Calculated properties

rock-salt InN (Fm-3m, #225) | GGA-PBEsol | density of states within about 0.4 eV of the Fermi energy: 0.174 states/eV per atom | ω_max(Γ) of the simulation cell: 479.0 1/cm
NbSi4Ti3 (Pmmm, #47), neutral vacant Ti site (site 3 of 3), (001) biaxial strain ε = -1.2% (indexed on the ordered crystal's axes), 32 atoms per cell | GGA-PBE | density of states within about 0.4 eV of the Fermi energy: 0.596 states/eV per atom
Co2FeNi (I-4m2, #119), neutral vacant Fe site, supercell of 32 atoms | GGA-PBEsol (remark: doubtful) | density of states within about 0.4 eV of the Fermi energy: 1.665 states/eV per atom | spin polarization P close to the Fermi level: -13.27 % | total spin moment per cell: 27.88 Bohr magnetons | maximum local spin moment: 2.572 Bohr magnetons
rock-salt AsSc (Fm-3m, #225) | GGA-PBE | density of states within about 0.4 eV of the Fermi energy: 0.145 states/eV per atom
Ta4N5 (I4/m) | GGA-PBEsol | density of states within about 0.4 eV of the Fermi energy: 0.199 states/eV per atom
CTaZr2 (P6_3/mmc, #194) | GGA-PBEsol | density of states within about 0.4 eV of the Fermi energy: 0.808 states/eV per atom
GaInTe2 (R-3m, #166), Hg substituting for Ga, substitution level 1/7 | revTPSS | density of states within about 0.4 eV of the Fermi energy: 0.385 states/eV per atom
AsIn3P2 (I4/mmm, #139), Zn substituting for In (next to 1 As and 5 P), substitution level 1/15 | GGA-PBEsol | density of states within about 0.4 eV of the Fermi energy: 0.477 states/eV per atom
AuCu3-type YIn3 (Pm-3m) | GGA-PBE (remark: doubtful) | density of states within about 0.4 eV of the Fermi energy: 0.404 states/eV per atom
delafossite PdCoO2 (R-3m) | r²SCAN | density of states within about 0.4 eV of the Fermi energy: 0.176 states/eV per atom
NbMoCN (P3m1), neutral Mo vacancy, 36-atom cell | GGA-PBE | density of states within about 0.4 eV of the Fermi energy: 0.415 states/eV per atom
B2 CoSi | GGA-PBEsol | density of states within about 0.4 eV of the Fermi energy: 0.701 states/eV per atom | spin polarization P close to the Fermi level: -32.39 % | maximum local spin moment: 0.473 Bohr magnetons
SrCu2O3 (Pmmn), Lu substituting for Sr, 1 in 8 | WC | density of states within about 0.4 eV of the Fermi energy: 0.323 states/eV per atom
Ge2MgY2 (P4/mbm, #127) | GGA-PBE | density of states within about 0.4 eV of the Fermi energy: 0.315 states/eV per atom
HfTiSi2 (P21/m), V substituting for Hf, 1 in 8 | GGA-PBE | density of states within about 0.4 eV of the Fermi energy: 0.403 states/eV per atom
CoH3Zr (Cmcm, #63), Ni substituting for Co, dopant: Ni, 12.5% | GGA-PBEsol | density of states within about 0.4 eV of the Fermi energy: 0.436 states/eV per atom | spin polarization P close to the Fermi level: -0.48 % | total spin moment per cell: 0.526 Bohr magnetons | maximum local spin moment: 0.205 Bohr magnetons
B1 HfN | SCAN | density of states within about 0.4 eV of the Fermi energy: 0.286 states/eV per atom
CN3Nb2Ti2 (I4/mmm, #139) | GGA-PBEsol | density of states within about 0.4 eV of the Fermi energy: 0.404 states/eV per atom
CoNi2Si6 (Immm, #71), neutral Co-on-Ni antisite, supercell of 36 atoms | SCAN | density of states within about 0.4 eV of the Fermi energy: 0.153 states/eV per atom
AlAsGaN (P3m1, #156), neutral Ga-on-Al antisite (4-fold site), supercell of 32 atoms | LDA | density of states within about 0.4 eV of the Fermi energy: 0.092 states/eV per atom
CHfN2Ti2 (P3m1, #156) | WC | density of states within about 0.4 eV of the Fermi energy: 0.350 states/eV per atom
spinel Co2CuS4 | LDA | density of states within about 0.4 eV of the Fermi energy: 0.516 states/eV per atom
Te2W (Pmn2_1, #31) | r²SCAN+rVV10 | density of states within about 0.4 eV of the Fermi energy: 0.227 states/eV per atom
Li2Si (R-3m), neutral Li interstitial, 24-atom cell | RPBE | density of states within about 0.4 eV of the Fermi energy: 0.208 states/eV per atom